Calculated properties

compound & space group & case & method & remark & negative pressure −P at an average linear strain of 9% [GPa] \\
\hline
TiSi2 & Fddd & C54 structure, axes b < a < c, in hydrostatic tension & r²SCAN & past the first instability in r2SCAN & 20.8 \\